First-principles data

Sc2InAlN4 (C2/m) was studied in r2SCAN, where its softest optical mode frequency at q = 0 (negative if unstable) equals 154.1 1/cm, its directionally averaged lattice thermal conductivity κ_L at 300 K equals 7.818 W/(m K) and its directionally averaged lattice thermal conductivity at 300 K without isotope scattering equals 7.822 W/(m K).